First-principles data

RPA@r2SCAN run on SiTeS (Ima2) (remark: doubtful: the cell and its end members may not have kept one structure) finished: energy of mixing ΔE_mix (reference states: SiS2 and SiTe2, both in space group Ibam) = 35.77 meV/atom